Calculated properties

Formula; Space group; Case; Theory; net spin magnetic moment per cell [μ_B]; max. atomic spin moment m_s [μ_B]
Na2H4AlO4Cl; P4/nmm, no. 129; neutral sodium vacancy defect, supercell of 48 atoms; DFT-r2SCAN; 1; 0.065